| Crystal | Space group | System | Method | Remark | Result | lab value |
|---|---|---|---|---|---|---|
| wolframite-type ScTaO4 | - | -3% [010] uniaxial strain | GGA-PBEsol | - | volume 11.4 Å³ per atom | - |
| CsCoS2 | Immm | -3.6% uniaxial strain along [001] | GGA-PBEsol | - | net moment 0.15 μB per atom | - |
| Mg2Mo3O8 | P6_3mc | - | HSE06 hybrid DFT | doubtful: the cells may differ in a second way, such as a distortion that only some of them made, so their differences needn't come from the stated change | computed band gap 1.93 eV | - |
| MnCo5Ni2 | I4/mmm | lattice fixed to that of MnCo5Pt2 | GGA-PBEsol | without LO-TO splitting | top optical phonon 248 cm⁻¹ | - |
| MoNi4 | R-3m | - | WC | - | net moment 0.35 μB per atom | - |
| AlGa5N3P3 | Cm | - | r2SCAN+D3(BJ) | - | volume 15.4 Å³ per atom | - |
| Hf4IrAu | P4/mmm | +1% [001] uniaxial strain | GGA-PBEsol | - | density of states within about 0.2 eV of the Fermi level 0.511 states/eV per atom; energy relative to the unstrained cell 0.587 meV/atom; uniaxial stress, positive in tension 1.007 GPa | - |
| Cu3Si | Pmm2 | - | HSE06 hybrid DFT | - | energy of formation 0.00 eV per atom | Cu3Si (phase not stated): formation enthalpy = -13.6 kJ/mol |
| Rb2KTlCl4 | P2/m | - | GGA-PBEsol | - | volume 33.0 Å³ per atom | - |
| velikite (Cu2HgSnS4) | - | - | MACE-MPA-0 (machine-learned potential) | - | volume 22.0 Å³ per atom | - |
| Hf2TiPt9 | P-3m1 | -1.5% (0001) biaxial strain | PET-OMAD-S (machine-learned potential) | - | energy relative to the unstrained cell 10.56 meV/atom; mean in-plane stress, positive in tension -7.653 GPa | - |
| K4InI3Br2 | C2/m | - | GGA-PBEsol | doubtful | hole mass (harmonic mean over directions) 0.534 m_e | - |
| Rb4MgP2 | R-3m | - | PET-MAD-S 1.6 (machine-learned potential) | - | volume 41.3 Å³ per atom | - |
| Sr2Mg2SiGe | P4mm | - | optPBE-vdW | - | density of states within about 0.2 eV of the Fermi level 0.078 states/eV per atom | - |
| Rb2Au2SeS | Amm2 | - | r2SCAN+D3(BJ)-ATM+SOC | - | volume 30.5 Å³ per atom | - |
| HgAg2SiS4 | I-42m | - | PET-OMAD-S (machine-learned potential) | - | energy of formation -0.35 eV per atom | - |